Computed values

When Al₆Cd₂Te₁₁ [P2₁] is calculated with r2SCAN+rVV10, the E_f is -0.52 eV/atom. When CuAc₂LiO₂Se₂ [P4̄m2] is calculated with DFT (r2SCAN), the E_f is -2.45 eV/atom. We ran DFT (r2SCAN) on Zr₂N₂Te [Immm] and found that its E_f is -1.64 eV/atom. When NiSi₂ [Fm3̄m] is calculated with DFT-PBEsol, the E_f is -0.45 eV/atom. As measured, NiSi2 (Fm-3m) has a formation enthalpy of -94.2 kJ/mol (298 K).